r²SCAN predicts that a Ga atom (bonded to 5 O; 3.99 Å from the defect) at an O vacancy holding two H (charge 0; as two H on metals; the missing O was bonded to 1 Ga and 3 Zn; nearest metals Zn at 1.7 Å, Zn at 1.9 Å, Zn at 2.5 Å, Ga at 3.1 Å and In at 3.4 Å) in am-InGaZnO4 (remark: such values missed their lab check; a learned potential made the glass) has a gallium-71 quadrupolar coupling C_Q of 11.2 MHz and an EFG asymmetry parameter η of 0.80.
LAK on r2SCAN geometries predicts that a Ga atom (bonded to 4 O at 1.81 to 1.91 Å) in a-InGaZnO (In:Ga:Zn = 1:2:1) (defect-free, quenched sample 1) (remark: such values missed their lab check; a learned potential made the glass) has a gallium-71 quadrupolar coupling C_Q of 29.5 MHz.